r2SCAN+rVV10 predicts that a surface Si atom (bonded to 3 N, and to O of the adsorbate; 0.2 Å below the adsorbate-free surface's top heavy atom) beside reacted H2O (split into OH (on Si) and H (on N)) on bare (0001) face of beta-Si3N4 (0.67 nm⁻² coverage) (remark: the surface is metastable, as it has a lower form; other products may be lower) has a shortest Si–N bond length of 1.71 Å, a d_max(Si–N) of 1.79 Å and a d(Si–O_ads) of 1.60 Å.